Computed values

CF4/H(1 ML, fcc)/Ru(0001), undissociated, 0.99 molecules/nm²
functional: r2SCAN+rVV10
E_def,surf: 0.00 eV
energy cost of distorting the adsorbate from its free geometry to its adsorbed geometry: 0.00 eV
interaction energy between the deformed adsorbate and the deformed surface: -0.22 eV
non-local dispersion part of the adsorption energy: -0.18 eV
ZPE change on adsorption: 0.01 eV
highest adsorbate harmonic frequency: 1242 1/cm

In(acac)3 adsorbed on hydroxylated α-Al2O3(0001), with 15.3 bridging OH per nm², undissociated, 0.73 molecules/nm²
functional: r2SCAN+rVV10
E_def,surf: 0.50 eV
energy cost of distorting the adsorbate from its free geometry to its adsorbed geometry: 1.72 eV
interaction energy between the deformed adsorbate and the deformed surface: -4.06 eV
non-local dispersion part of the adsorption energy: -1.22 eV